DFT results

Within DFT (r2SCAN), cubic metallic rhodium (space group No. 225) (in shear on (110) along [1-10], other stresses relaxed) (remark: run without spin, though a magnetic state lies lower at the highest stress; past the first instability in r2SCAN) is found to have a distance between the Rh-Rh neighbours that the load stretches most (at 17.5% shear strain) of 2.832 Å, a distance between the Rh-Rh neighbours that the load stretches most (at 21% shear strain) of 2.867 Å, a distance between the Rh-Rh neighbours that the load stretches most (at 22.5% shear strain) of 2.883 Å, a distance between the Rh-Rh neighbours that the load stretches most (at 24.5% shear strain) of 2.905 Å and a distance between the Rh-Rh neighbours that the load stretches most (at 28% shear strain) of 2.952 Å. Within DFT (r2SCAN), Rh2Si (space group Pnma) (Co2Si-type structure, axes b < a < c, in tension along [100], other stresses relaxed) is found to have a distance between the Rh-Rh neighbours that the load stretches most (at 12.5% tensile strain) of 3.271 Å, a distance between the Rh-Rh neighbours that the load stretches most (at 15% tensile strain) of 3.346 Å, a distance between the Rh-Rh neighbours that the load stretches most (at 17.5% tensile strain) of 3.416 Å, a distance between the Rh-Rh neighbours that the load stretches most (at 18.8% tensile strain) of 3.449 Å, a distance between the Rh-Rh neighbours that the load stretches most (at 20% tensile strain) of 3.482 Å and a distance between the Rh-Rh neighbours that the load stretches most (at 22.5% tensile strain) of 3.547 Å.